Within PET-OMAD-S (machine-learned potential), Mg2Ge2AsP3 (C2) is found to have an average volume per atom of 22.6 Å^3/atom.